Computed values

Ga2PtZr2(1 0 0) surface in P4/mbm, no. 127 (slab thickness = 13.0 Å) was studied in HISS, where its electronic DOS in a window of about ±0.2 eV centered on the Fermi energy equals 0.386 states/eV per atom. ZnScMg2(1 0 0) surface in I4/mmm, no. 139 (slab thickness = 6.8 Å) was studied in r²SCAN+D3(BJ), where its electronic DOS in a window of about ±0.2 eV centered on the Fermi energy equals 0.818 states/eV per atom. Within HSE, NiRu3Mo2 in P-6m2, no. 187 is found to have an electronic DOS in a window of about ±0.2 eV centered on the Fermi energy of 0.602 states/eV per atom, a spin polarisation of the electronic states near the Fermi level of -2.64 % and a largest local magnetic moment (spin contribution) of 0.941 μ_B. Within HISS, RuTi2B2(1 0 0) surface in P4/mbm, no. 127 (slab thickness = 11.6 Å) is found to have an electronic DOS in a window of about ±0.2 eV centered on the Fermi energy of 0.358 states/eV per atom. Within N12, the (110) surface of MnRuCoSn in F-43m (6.4 Å film) is found to have an electronic DOS in a window of about ±0.2 eV centered on the Fermi energy of 1.047 states/eV per atom, a spin polarisation of the electronic states near the Fermi level of 1.54 % and a largest local magnetic moment (spin contribution) of 3.311 μ_B. Within r²SCAN+SOC, La3PSe2 in Immm is found to have an electronic DOS in a window of about ±0.2 eV centered on the Fermi energy of 0.447 states/eV per atom. InTeS in Cmcm was studied in HSE12s+SOC, where its electronic DOS in a window of about ±0.2 eV centered on the Fermi energy equals 0.098 states/eV per atom. AlLaSi2(11-20) surface in P-3m1, no. 164 (slab thickness = 6.2 Å) was studied in GGA-PBEsol (remark: doubtful), where its electronic DOS in a window of about ±0.2 eV centered on the Fermi energy equals 0.303 states/eV per atom.